Si0.5Ge0.5(100), with OH on each dimer's Si and H on its Ge, on alternate sides of the row, F atom (in F4S, which has no bond to the surface; bonded to S; one of 2 alike) of reacted SF6 (split into F4S (with no bond to the surface) and 2 × F (on Si)), coverage 0.82 per nm² | HSE06 ΔSCF on r²SCAN+rVV10 geometries (remark: not checked against measurements; one random arrangement of the alloy; other products may be lower; less sure, as electrons probably drifted into a level that the hole pulls down) | F 1s BE shift (reference: F attached to S in SF₆ vapor): -2.03 eV